Simulation summary

1. ordered Ga0.5Al0.5P0.5Sb0.5 (space group P3m1): PET-OMat-S (machine-learned potential) elastic constant C44 27.77 GPa
2. In2GaN3 (space group P3m1): PET-OMat-S (machine-learned potential) elastic constant C44 53.46 GPa, Poisson's ratio (Voigt–Reuss–Hill average) 0.290, HV (empirical estimate) 9.577 GPa, vL (polycrystal) 5.766 km/s, transverse elastic wave velocity in the polycrystal 3.136 km/s, Debye temperature ΘD from the average sound velocity 425.7 K
3. MgSiO3 (space group R32): MACE-MPA-0 (machine-learned potential) elastic constant C44 117.6 GPa, Poisson's ratio (Voigt–Reuss–Hill average) 0.260, vL (polycrystal) 9.836 km/s, transverse elastic wave velocity in the polycrystal 5.599 km/s, Debye temperature ΘD from the average sound velocity 893.2 K [expt.: MgSiO3 (enstatite, Pbca): Poisson's ratio = 0.22; MgSiO3 (perovskite, Pnma): longitudinal speed of sound = 10.94 km/s (298 K), transverse speed of sound = 6.69 km/s (298 K, isotropic average); MgSiO3 (phase not stated): Debye temperature = 710 K]
4. Cd4GeSiO8 (space group I-4): MACE-MPA-0 (machine-learned potential) elastic constant C44 34.22 GPa, Poisson's ratio (Voigt–Reuss–Hill average) 0.414, vL (polycrystal) 4.401 km/s, transverse elastic wave velocity in the polycrystal 1.685 km/s, Debye temperature ΘD from the average sound velocity 232.2 K